Relaxed structures from a DFT study of As on Si's site at the Si core of the 90° Shockley partial in SiC (F-43m)

They can include metastable forms and reference structures, such as a clean host or a free molecule. Learned potentials proposed many of the starting structures, and made any amorphous part.

The defect in the dipole's cell (AsC288Si287, charge +1), relaxed in r2SCAN:
576
Lattice="15.0888 -15.1411 0.0158 16.9147 15.1411 -0.0209 0 0 12.3218" pbc="T T T"
Si 17.454 -12.283 0.013
C 12.054 -10.415 0.01
Si 13.835 -9.778 0.01
C 8.443 -7.882 0.017
C 13.824 -7.883 0.007
Si 15.608 -7.254 0.006
C 15.645 -5.364 0.005
C 20.928 -5.38 0.006
Si 22.7 -4.784 0.022
Si 6.598 -4.703 0.013
Si 17.433 -4.734 0.003
C 22.753 -2.9 0.023
C 27.845 -2.916 0.007
C 6.523 -2.806 0.008
C 17.539 -2.845 0
Si 2.872 -2.2 0.013
Si 14.037 -2.199 0.002
C 2.618 -0.31 0.033
C 14.293 -0.314 0.003
Si 0.807 0.322 0.004
Si 6.021 0.368 0.037
C 16.278 2.211 -0.003
C 27.268 2.158 0.005
Si 18.081 2.843 -0.006
Si 29.042 2.83 -0.006
Si 12.829 2.9 0.001
C 18.153 4.734 0
C 23.549 4.682 0.029
C 12.866 4.764 0.005
Si 25.351 5.329 0.005
Si 14.631 5.379 0.002
Si 19.95 5.354 0.005
C 9.34 7.243 -0.004
C 14.636 7.255 0.005
C 19.966 7.253 0.002
Si 11.105 7.854 0.019
Si 16.4 7.888 0
Si 21.755 7.884 0.007
C 11.081 9.715 0.047
C 16.362 9.775 -0.004
C 21.73 9.788 -0.003
Si 12.827 10.356 0.005
Si 18.126 10.407 -0.007
C 18.03 12.298 -0.015
Si 14.47 12.908 -0.017
Si 10.917 0.5 0.136
Si 23.544 2.756 0.065
Si 24.523 -2.323 0.17
C 25.057 -0.499 0.606
Si 8.823 0.515 1.187
C 26.591 -0.493 1.316
C 13.052 -12.935 1.547
C 14.738 -10.406 1.549
C 20.03 -10.366 1.531
Si 16.504 -9.77 1.548
C 11.13 -7.886 1.547
C 16.492 -7.885 1.545
C 21.776 -7.88 1.537
Si 12.93 -7.255 1.548
Si 18.261 -7.249 1.544
C 12.967 -5.353 1.547
C 18.293 -5.369 1.543
C 7.549 -5.299 1.548
Si 20.067 -4.752 1.545
Si 9.367 -4.669 1.51
Si 14.773 -4.73 1.546
C 20.15 -2.868 1.539
C 14.879 -2.837 1.547
C 9.409 -2.735 1.451
Si 11.341 -2.153 1.526
Si 16.698 -2.204 1.539
C 22.172 -0.381 1.489
C 16.936 -0.318 1.526
Si 18.763 0.311 1.498
Si 30.172 0.312 1.511
C 3.259 2.229 1.535
C 13.647 2.219 1.54
C 18.96 2.2 1.528
C 8.45 2.323 1.469
Si 20.795 2.804 1.533
Si 4.975 2.909 1.524
Si 15.428 2.851 1.54
Si 10.204 2.954 1.527
C 15.495 4.737 1.542
C 20.846 4.71 1.543
C 26.244 4.667 1.539
C 10.22 4.798 1.538
Si 6.694 5.409 1.511
Si 11.992 5.384 1.545
Si 17.275 5.368 1.54
C 17.29 7.259 1.541
C 22.667 7.252 1.55
Si 13.748 7.874 1.547
Si 19.07 7.889 1.541
C 13.713 9.75 1.548
C 19.04 9.786 1.536
Si 15.462 10.395 1.536
Si 20.818 10.427 1.537
C 15.37 12.281 1.524
Si 17.107 12.929 1.524
C 16.888 14.821 1.518
Si 14.812 -12.295 1.551
Si 11.131 -9.805 1.552
Si 23.547 -7.29 1.55
Si 7.544 -7.235 1.56
C 23.542 -5.445 1.558
Si 25.292 -4.836 1.625
C 3.823 -2.815 1.557
Si 21.925 -2.271 1.553
Si 26.965 -2.329 1.555
Si 5.605 -2.152 1.573
C 5.329 -0.262 1.621
C 11.754 -0.298 1.587
Si 3.47 0.344 1.569
Si 13.503 0.329 1.558
Si 26.268 2.727 1.552
Si 22.654 5.327 1.568
C 11.989 7.244 1.556
C 25.263 -2.994 1.715
C 24.384 2.108 1.656
Si 23.92 0.233 1.869
C 9.094 -0.279 2.896
Si 8.598 -2.109 3.023
C 29.278 -0.336 3.011
Si 21.341 0.269 3.018
Si 27.401 0.265 2.963
Si 7.575 2.954 3.019
C 7.579 4.804 3.042
C 15.714 -12.926 3.09
Si 17.46 -12.284 3.094
C 12.051 -10.422 3.089
C 17.395 -10.402 3.087
Si 13.833 -9.783 3.088
Si 19.147 -9.757 3.082
C 8.442 -7.884 3.096
C 13.824 -7.887 3.086
C 19.132 -7.887 3.083
Si 15.608 -7.256 3.085
Si 20.895 -7.271 3.08
Si 10.237 -7.234 3.084
C 15.646 -5.366 3.084
C 20.904 -5.415 3.084
C 10.257 -5.304 3.071
Si 22.67 -4.844 3.092
Si 12.082 -4.706 3.086
Si 17.432 -4.735 3.083
Si 6.651 -4.642 3.095
C 22.676 -3.019 3.089
C 27.848 -2.903 3.102
C 12.164 -2.806 3.095
C 17.536 -2.848 3.08
C 6.645 -2.67 3.093
Si 2.863 -2.201 3.09
Si 14.027 -2.192 3.09
Si 19.327 -2.223 3.077
C 2.62 -0.308 3.09
C 14.296 -0.308 3.11
C 19.547 -0.335 3.056
Si 0.818 0.323 3.072
Si 10.87 0.348 3.092
Si 16.107 0.324 3.085
C 11.015 2.238 3.059
C 16.285 2.212 3.077
C 21.658 2.157 3.096
C 27.243 2.164 3.065
C 5.822 2.352 3.069
Si 18.088 2.841 3.073
Si 29.031 2.819 3.061
Si 12.793 2.857 3.076
C 12.846 4.735 3.083
C 18.159 4.735 3.078
C 23.546 4.681 3.129
Si 25.352 5.326 3.087
Si 9.343 5.404 3.074
Si 14.62 5.364 3.082
Si 19.957 5.357 3.082
C 14.628 7.245 3.085
C 9.338 7.254 3.082
C 19.976 7.264 3.08
Si 11.108 7.849 3.102
Si 16.396 7.882 3.081
Si 21.77 7.902 3.085
C 11.091 9.7 3.129
C 16.359 9.77 3.077
C 21.762 9.828 3.076
Si 12.827 10.359 3.094
Si 18.122 10.405 3.074
C 18.024 12.295 3.065
Si 14.464 12.917 3.056
Si 6.01 0.502 3.219
Si 23.533 2.757 3.186
Si 24.357 -2.347 3.267
C 23.844 -0.513 3.732
Si 8.104 0.512 4.245
C 22.305 -0.501 4.404
C 26.734 -0.38 4.548
C 8.439 2.321 4.549
C 13.038 -12.938 4.623
Si 14.806 -12.3 4.628
C 14.734 -10.41 4.629
C 20.029 -10.363 4.631
Si 11.149 -9.782 4.63
Si 16.502 -9.773 4.627
C 11.14 -7.874 4.623
C 16.489 -7.887 4.626
C 21.778 -7.878 4.621
Si 18.258 -7.254 4.623
Si 23.547 -7.28 4.637
Si 7.543 -7.235 4.637
Si 12.936 -7.25 4.625
C 12.972 -5.353 4.621
C 18.287 -5.376 4.624
C 23.544 -5.428 4.644
C 7.549 -5.302 4.633
Si 20.061 -4.765 4.622
Si 9.364 -4.668 4.623
Si 14.777 -4.731 4.624
C 20.136 -2.892 4.62
C 3.806 -2.833 4.624
C 14.886 -2.842 4.623
C 9.402 -2.736 4.619
Si 21.907 -2.328 4.611
Si 26.959 -2.272 4.632
Si 11.297 -2.157 4.65
Si 16.7 -2.205 4.62
Si 5.572 -2.148 4.628
C 16.939 -0.319 4.62
Si 3.414 0.336 4.646
Si 13.442 0.341 4.646
Si 18.743 0.315 4.602
Si 30.15 0.309 4.571
C 3.253 2.229 4.623
C 13.636 2.221 4.62
C 18.949 2.205 4.616
Si 15.425 2.848 4.616
Si 20.776 2.819 4.621
Si 26.339 2.806 4.637
Si 4.974 2.913 4.619
Si 10.196 2.905 4.596
C 15.493 4.735 4.621
C 20.839 4.72 4.627
C 26.279 4.711 4.622
C 10.215 4.768 4.608
Si 22.647 5.339 4.649
Si 6.697 5.405 4.593
Si 11.985 5.373 4.625
Si 17.275 5.365 4.619
C 11.987 7.236 4.638
C 17.289 7.255 4.62
C 22.664 7.259 4.63
Si 13.748 7.868 4.626
Si 19.069 7.885 4.62
C 13.716 9.742 4.627
C 19.036 9.78 4.614
Si 15.461 10.396 4.615
Si 20.813 10.419 4.614
C 15.369 12.286 4.602
Si 17.108 12.931 4.602
C 16.888 14.824 4.585
Si 25.301 -4.825 4.683
C 25.278 -2.974 4.74
C 5.16 -0.283 4.683
C 11.576 -0.271 4.693
C 24.557 2.142 4.741
Si 24.988 0.259 4.954
C 7.821 -0.286 5.951
Si 21.514 0.26 6.048
C 10.273 -5.329 6.15
Si 8.319 -2.142 6.088
C 19.634 -0.338 6.102
C 29.36 -0.339 6.127
Si 27.566 0.264 6.082
C 21.69 2.158 6.138
C 5.874 2.256 6.144
Si 7.586 2.94 6.097
C 7.579 4.792 6.127
Si 9.345 5.391 6.146
C 18.03 12.298 6.146
Si 14.469 12.908 6.143
C 15.708 -12.927 6.171
Si 17.454 -12.282 6.171
C 12.054 -10.414 6.171
C 17.394 -10.397 6.169
Si 13.835 -9.778 6.171
Si 19.145 -9.74 6.162
C 8.443 -7.881 6.178
C 13.824 -7.883 6.168
C 19.137 -7.869 6.164
Si 15.608 -7.254 6.167
Si 10.241 -7.243 6.164
Si 20.905 -7.25 6.16
C 15.645 -5.364 6.166
C 20.927 -5.379 6.166
Si 22.7 -4.784 6.182
Si 6.6 -4.699 6.171
Si 12.092 -4.719 6.161
Si 17.433 -4.734 6.164
C 22.753 -2.9 6.184
C 27.845 -2.916 6.168
C 6.525 -2.804 6.166
C 12.196 -2.825 6.159
C 17.539 -2.845 6.161
Si 2.872 -2.199 6.171
Si 14.037 -2.199 6.162
Si 19.338 -2.22 6.153
C 2.616 -0.31 6.193
C 14.294 -0.315 6.163
Si 0.806 0.322 6.165
Si 16.096 0.323 6.151
Si 6.05 0.364 6.169
C 16.278 2.211 6.158
C 27.268 2.158 6.166
C 11.072 2.346 6.152
Si 18.081 2.843 6.155
Si 23.544 2.756 6.226
Si 29.042 2.83 6.155
Si 12.828 2.901 6.159
C 18.153 4.734 6.161
C 23.549 4.683 6.19
C 12.867 4.765 6.165
Si 25.351 5.33 6.166
Si 14.631 5.379 6.163
Si 19.95 5.354 6.165
C 9.34 7.243 6.157
C 14.636 7.255 6.166
C 19.966 7.253 6.163
Si 11.105 7.854 6.179
Si 16.4 7.888 6.16
Si 21.755 7.885 6.168
C 11.081 9.715 6.208
C 16.363 9.775 6.157
C 21.731 9.789 6.157
Si 12.827 10.356 6.166
Si 18.126 10.408 6.154
Si 24.523 -2.323 6.331
Si 10.923 0.502 6.292
C 25.057 -0.499 6.767
Si 8.814 0.514 7.291
C 26.59 -0.493 7.477
C 9.413 -2.734 7.605
C 22.172 -0.381 7.65
C 8.45 2.32 7.626
C 13.052 -12.935 7.708
Si 14.812 -12.295 7.711
C 14.738 -10.406 7.71
C 20.032 -10.367 7.693
Si 11.131 -9.805 7.713
Si 16.504 -9.77 7.708
C 11.13 -7.886 7.708
C 16.491 -7.884 7.706
C 21.775 -7.878 7.697
Si 12.93 -7.255 7.709
Si 23.547 -7.289 7.709
Si 7.545 -7.235 7.72
Si 18.261 -7.249 7.704
C 12.967 -5.353 7.708
C 18.293 -5.369 7.704
C 23.542 -5.444 7.719
C 7.55 -5.298 7.708
Si 20.067 -4.751 7.706
Si 9.369 -4.669 7.667
Si 14.773 -4.73 7.707
C 20.15 -2.868 7.7
C 3.825 -2.813 7.716
C 14.879 -2.837 7.708
Si 21.925 -2.271 7.714
Si 26.965 -2.328 7.716
Si 5.61 -2.156 7.726
Si 11.345 -2.158 7.684
Si 16.699 -2.204 7.7
C 11.756 -0.302 7.745
C 16.936 -0.318 7.687
Si 3.465 0.347 7.721
Si 13.506 0.328 7.718
Si 18.763 0.312 7.659
Si 30.171 0.312 7.672
C 3.261 2.23 7.695
C 13.647 2.219 7.701
C 18.961 2.2 7.689
Si 26.268 2.727 7.713
Si 20.796 2.804 7.694
Si 4.979 2.908 7.67
Si 15.428 2.851 7.7
Si 10.205 2.952 7.682
C 15.495 4.737 7.703
C 20.846 4.71 7.704
C 26.244 4.667 7.7
C 10.22 4.796 7.698
Si 22.654 5.327 7.728
Si 6.694 5.412 7.662
Si 11.992 5.384 7.704
Si 17.276 5.368 7.701
C 11.989 7.244 7.717
C 17.29 7.259 7.702
C 22.667 7.252 7.71
Si 13.748 7.874 7.707
Si 19.071 7.89 7.701
C 13.713 9.75 7.709
C 19.04 9.787 7.697
Si 15.462 10.395 7.697
Si 20.819 10.427 7.696
C 15.37 12.281 7.685
Si 17.107 12.929 7.684
C 16.887 14.821 7.68
Si 25.292 -4.836 7.786
C 5.346 -0.262 7.772
C 24.384 2.108 7.817
C 25.263 -2.994 7.876
Si 23.92 0.233 8.03
C 9.106 -0.298 9.019
Si 27.4 0.265 9.124
C 12.05 -10.422 9.25
C 17.395 -10.402 9.248
Si 13.833 -9.782 9.249
Si 19.146 -9.757 9.241
C 13.824 -7.887 9.247
C 19.132 -7.888 9.243
Si 15.608 -7.256 9.246
Si 20.894 -7.27 9.24
Si 10.237 -7.234 9.245
C 15.646 -5.366 9.245
C 20.904 -5.415 9.245
C 10.257 -5.302 9.232
Si 12.083 -4.707 9.248
Si 17.432 -4.735 9.244
C 22.676 -3.018 9.25
C 17.536 -2.848 9.241
Si 2.865 -2.201 9.249
Si 19.327 -2.223 9.238
Si 8.596 -2.138 9.175
C 2.624 -0.307 9.249
C 19.547 -0.335 9.217
C 29.278 -0.336 9.172
Si 0.817 0.324 9.232
Si 16.108 0.324 9.246
Si 21.341 0.269 9.179
Si 10.889 0.35 9.246
C 11.014 2.236 9.219
C 16.285 2.212 9.238
C 27.243 2.164 9.226
C 5.83 2.347 9.231
Si 18.088 2.841 9.234
Si 29.031 2.819 9.222
Si 12.797 2.857 9.236
Si 7.574 2.98 9.152
C 12.846 4.735 9.244
C 18.159 4.735 9.239
C 7.578 4.815 9.201
Si 25.352 5.326 9.248
Si 9.346 5.407 9.231
Si 14.62 5.364 9.242
Si 19.957 5.357 9.243
C 14.628 7.245 9.245
C 9.338 7.255 9.243
C 19.976 7.264 9.241
Si 16.396 7.883 9.241
Si 21.771 7.901 9.246
C 16.359 9.77 9.237
C 21.762 9.829 9.237
Si 18.123 10.405 9.235
C 18.026 12.296 9.226
Si 14.464 12.917 9.217
C 15.715 -12.926 9.251
Si 17.46 -12.283 9.254
C 8.442 -7.884 9.257
Si 22.67 -4.843 9.252
Si 6.651 -4.649 9.255
C 27.848 -2.903 9.263
C 12.165 -2.806 9.256
C 6.647 -2.671 9.252
Si 14.028 -2.193 9.251
C 14.296 -0.308 9.272
C 21.658 2.157 9.257
Si 23.533 2.757 9.347
C 23.546 4.681 9.29
Si 11.109 7.85 9.262
C 11.091 9.7 9.29
Si 12.827 10.359 9.255
Si 24.357 -2.347 9.428
Si 5.934 0.513 9.361
C 23.844 -0.513 9.893
As 8.075 0.509 10.404
C 22.305 -0.501 10.565
C 26.733 -0.38 10.709
Si 30.15 0.309 10.732
C 8.434 2.365 10.706
C 16.889 14.824 10.745
C 13.038 -12.938 10.784
Si 14.806 -12.3 10.789
C 14.734 -10.41 10.79
C 20.03 -10.363 10.79
Si 11.149 -9.782 10.791
Si 16.501 -9.773 10.789
C 11.14 -7.873 10.784
C 16.489 -7.888 10.787
C 21.778 -7.877 10.782
Si 18.258 -7.253 10.784
Si 23.547 -7.279 10.798
Si 7.543 -7.237 10.798
Si 12.936 -7.25 10.786
C 12.972 -5.353 10.783
C 18.288 -5.376 10.785
C 23.544 -5.427 10.805
C 7.549 -5.303 10.795
Si 20.061 -4.765 10.784
Si 25.301 -4.824 10.844
Si 9.364 -4.672 10.785
Si 14.777 -4.731 10.785
C 20.136 -2.892 10.781
C 3.808 -2.832 10.785
C 14.886 -2.841 10.785
C 9.399 -2.733 10.78
Si 21.907 -2.328 10.772
Si 26.959 -2.271 10.793
Si 5.574 -2.158 10.791
Si 11.3 -2.158 10.812
Si 16.701 -2.204 10.782
C 5.173 -0.281 10.84
C 16.939 -0.319 10.781
Si 3.408 0.336 10.81
Si 13.443 0.341 10.808
Si 18.744 0.315 10.763
C 3.256 2.229 10.783
C 13.636 2.221 10.781
C 18.949 2.205 10.778
Si 15.426 2.848 10.778
Si 20.776 2.819 10.782
Si 26.339 2.806 10.798
Si 4.973 2.917 10.787
Si 10.218 2.912 10.76
C 15.492 4.735 10.782
C 20.839 4.72 10.788
C 26.279 4.711 10.783
C 10.213 4.769 10.769
Si 22.647 5.339 10.81
Si 6.695 5.409 10.756
Si 11.988 5.374 10.787
Si 17.275 5.365 10.78
C 11.986 7.236 10.798
C 17.289 7.256 10.781
C 22.664 7.258 10.792
Si 13.748 7.868 10.787
Si 19.069 7.885 10.781
C 13.716 9.742 10.788
C 19.036 9.78 10.775
Si 15.461 10.396 10.776
Si 20.813 10.417 10.776
C 15.369 12.286 10.763
Si 17.108 12.931 10.763
C 25.278 -2.974 10.901
C 11.572 -0.271 10.853
C 24.557 2.142 10.902
Si 24.988 0.259 11.115
C 7.802 -0.296 12.168
Si 21.514 0.26 12.209
Si 27.566 0.264 12.243
C 15.709 -12.927 12.331
C 17.395 -10.398 12.329
Si 19.145 -9.74 12.325
C 19.137 -7.869 12.324
Si 20.905 -7.251 12.323
Si 10.241 -7.244 12.326
C 10.272 -5.329 12.312
Si 12.092 -4.718 12.323
C 12.194 -2.824 12.322
Si 8.322 -2.167 12.265
Si 19.338 -2.22 12.314
C 19.634 -0.338 12.263
C 29.361 -0.339 12.287
Si 16.096 0.323 12.313
C 21.69 2.158 12.299
C 5.872 2.257 12.309
C 11.071 2.345 12.315
Si 7.577 2.95 12.285
C 7.578 4.795 12.289
Si 9.346 5.393 12.311
